Computed values

DFT (PBEsol) gives Sr3AsSb in Pmmn a theoretical energy band gap of 0.81 eV.